compound	case	theory	remark	result
amorphous SiO2 film surface with an areal OH density of 4.1/nm²	(2,4-dimethylpentadienyl)(ethylcyclopentadienyl)ruthenium adsorbed, at a gas pressure of 10 Pa, in a 1.45 nm² simulation cell	transition-state theory on optB88-vdW//r²SCAN+rVV10	not checked against measurements; one patch of a glass that a learned potential made; the slab has a lower form	lg θ_eq for molecular adsorption at 250 °C, with no reactions considered -1.5
pre-fluorinated monoclinic ZrO2(-111) (rearranged, F-bearing) that has lost 0.8 O/nm² and gained 2 F in place of each lost atom	removal of one surface atom as ZrF4(g), surface unit cell of 1.33 nm²	HSE06//r²SCAN+rVV10	not checked against measurements; a rebuilt layer, which a real surface needn't reach; an upper bound	removal energy of the most easily removed site found, with surface species providing any ligands 1.70 eV